First-principles data

amorphous HfO2 with 6.7 OH per nm², surface O atom (bonded to 2 Hf, and to S of the adsorbate; accepting an H bond from O; 2.1 Å below the adsorbate-free surface's top heavy atom) beside adsorbed atomic S, coverage 0.84 per nm² | r2SCAN on r2SCAN+rVV10 geometries (remark: one small patch, and a learned potential made the glass; a bond of the surface opens) | Bader charge of O (ground state): -1.12 e | Bader charge of O (with the core hole, counting its charge): -0.71 e